Calculated properties

Formula  Symmetry  System  Functional  Result
Rb2U2O7  P2_1/c, no. 14  -  r2SCAN+SOC  intrinsic thermopower along the most conductive direction at 900 K -129 μV K⁻¹; thermoelectric power of the undoped crystal along its second-best conducting axis at 900 K -348 μV K⁻¹; undoped Seebeck coefficient along the third-best conducting direction at 900 K 992 μV K⁻¹
BaY2Se4  Pnma, no. 62  calculated at 600 K  r2SCAN+rVV10  a-axis phonon thermal conductivity κph 1.0 W/mK; LTC along the b-axis 2.0 W/mK; lattice part of the thermal conductivity along c 1.1 W/mK